DFT results

| Formula | Space group | Method | Remark | Result |
|---|---|---|---|---|
| CsCl-type HfOs | - | DFT (r2SCAN) | - | shear modulus 131 GPa; Young's modulus 332 GPa |
| Li3MnO4 | Pmn21 | hybrid DFT (HSE06) | - | formation energy -1.8 eV/atom |
| InC<sub>2</sub> | P4<sub>2</sub>/mmc | r2SCAN+rVV10 | - | volume 21 Å³/atom |
| Co<sub>4</sub>Pt<sub>4</sub>Ga | I4/mmm | DFT (r2SCAN) | - | formation energy -0.2 eV/atom |
| Fe<sub>3</sub>TaSe<sub>5</sub> | P3m1 | r2SCAN+rVV10 | - | largest atomic moment 3.18 μB; magnetisation 0.05 T; size of the spin polarisation at Fermi level 34 %; lead of parallel spins over the best other order -86 meV per magnetic atom |
| CuCoIn2Se5 | P1 | r2SCAN+rVV10 | the magnetic order is undecided | magnetic moment 0.0 μB/atom |
| Cs3LaBi2Se6 | C2/m | hybrid DFT (HSE06) | - | calculated least direct gap 2.60 eV |
| InGaS3 | Pnnm | G0W0@r2SCAN, before the exciton | - | calculated band gap by G0W0, before the exciton 3.02 eV |
| Y<sub>2</sub>TaS<sub>5</sub> | P-3 | r2SCAN+rVV10 | the magnetic order is undecided | magnetic moment 0.0 μB/atom |
| Ga<sub>3</sub>S<sub>7</sub> | P2<sub>1</sub> | r2SCAN+rVV10 | - | calculated least direct gap 2.27 eV |
| Y<sub>2</sub>(BF<sub>4</sub>)F<sub>5</sub> | P2<sub>1</sub>/m | hybrid DFT (HSE06) | - | calculated band gap 9.7 eV |
| MnCo2AlGe2 | P-3m1 | DFT (r2SCAN) | - | density 7.32 g/cm³; energy above competing phases 181 meV/atom; cohesive energy 4.12 eV/atom; states at Fermi level 0.44 per eV per atom |
| CoScVS<sub>4</sub> | C2/m | r2SCAN+rVV10 | - | density 3.56 g/cm³; energy above competing phases 87 meV/atom; cohesive energy 5.09 eV/atom |
| Sc4B3Bi | P321 | DFT (r2SCAN) | - | calculated band gap 0.0 eV |
| GaTiSbO6 | P-31m | r2SCAN+rVV10 | - | volume 10 Å³/atom |
| half-Heusler TiIrSb | F-43m | DFT (r2SCAN) | - | bulk modulus 172 GPa |